Q: What does RPBE//rev-vdW-DF2 give for the elementary step CH2CC* + * → CHCC* + H* on Mo(321) (remark: not checked against measurements)?
A: The energy change of the surface reaction, each species adsorbed on its own is -0.51 eV.

Task: estimate the rev-vdW-DF2 result for the formation of CH3CHOH* and H* from CH3CH2OH* on the Ru(0001) slab with EtCp preadsorbed at a surface density of 1.9 nm⁻² (surface cell area 1.59 nm²) (remark: not checked against measurements).
Answer: energy change of the surface reaction, each species adsorbed on its own -0.22 eV

Task: estimate the r²SCAN+rVV10//rev-vdW-DF2 result for the elementary step CH3NCH* → CH3NC* + H* at the Al/Rh-terminated (110) surface of RhAl (remark: not checked against measurements).
Answer: energy change of the surface reaction, each species adsorbed on its own 0.00 eV

Task: estimate the ωB97M-V//r²SCAN+rVV10 result for the reaction O-H* + AlCl3 → O-AlCl2* + HCl (first ligand exchange) on non-crystalline HfO2 with 6.7 surface OH per nm² (1.19 nm² surface cell) (remark: not checked against measurements; one patch of a glass that a learned potential made).
Answer: reaction energy with both reactants and products at infinite separation -1.74 eV, best-site reaction energy including product desorption, from separated reactants to separated products (best of the sites found) -1.97 eV, energy of reaction from isolated reactants to adsorbed products, before any product desorbs -2.16 eV and E_des of the gaseous product 0.41 eV